Calculated properties

| compound | space group | system | method | remark | result |
|---|---|---|---|---|---|
| trigonal Zn2KCsAs2 | #164 | (11-20)-oriented surface, 10.5 Å film | HSE12 | - | electron affinity (EA) 2.2 eV |
| BaPd2Al | R-3m | Zn substituting for Al, 1 in 8 | HSE06 hybrid DFT | doubtful: it includes the strain energy of another functional's geometry | substitution energy 0.6 eV |
| tetragonal AlGaCu2Co2Ti2 | #115 | neutral Ti vacancy (site 1 of 2), 32-atom cell | r²SCAN+SOC | - | electronic density of states near the Fermi level (within about 0.4 eV) 0.715 states/eV per atom |
| hexagonal Sn3Pt2 | #194 | Pb atom occupying a Pt lattice site, 6.25% Pb | r2SCAN meta-GGA | - | electronic density of states near the Fermi level (within about 0.4 eV) 0.319 states/eV per atom |
| trigonal AlGa3NP3 | #156 | - | r2SCAN meta-GGA | - | theoretical energy gap between occupied and unoccupied states 0.000 eV |
| Sc6PdSi2 | P31m | neutral Pd-on-Sc antisite (4-fold site), 27-atom cell, from the pure elements | HSE06 hybrid DFT | doubtful: it includes the strain energy of another functional's geometry | formation energy E_f -1.6 eV |
| trigonal Nb7TaN4 | #156 | C atom occupying a N lattice site (site 2 of 4), 1 in 16 | r2SCAN meta-GGA | - | substitution energy 0.6 eV |
| monoclinic Pd2SeS3 | #4 | (100)-oriented surface, 5.8 Å film | DFT (PBEsol) | - | electron affinity (EA) 4.7 eV |
| WRh3 | P63/mmc | Pd substituting for Rh, 1 in 18 | DFT (PBEsol) | - | substitution energy 0.5 eV |
| monoclinic NbTaAl2O8 | #5 | neutral O vacancy (site 2 of 4), 24-atom cell, from the pure elements | DFT (PBEsol) | - | formation energy E_f 5.4 eV |
| tetragonal Sn4AlCu3Ca2 | #115 | - | SG4 | - | average volume per atom 21 Å³ per atom |
| rhombohedral TiTa6C7 | #166 | N atom occupying a C lattice site (site 1 of 4), 14.3% N | DFT (PBEsol) | - | electronic density of states near the Fermi level (within about 0.4 eV) 0.324 states/eV per atom |